{"compound": "Ag4InSb4Sn3", "space_group": "Pm, monoclinic", "method": "optB88-vdW", "remark": "doubtful: it includes the strain energy of another functional's geometry", "mixing enthalpy with respect to Ima2 AgInSb and Ima2 AgSnSb [meV per atom]": 0.295}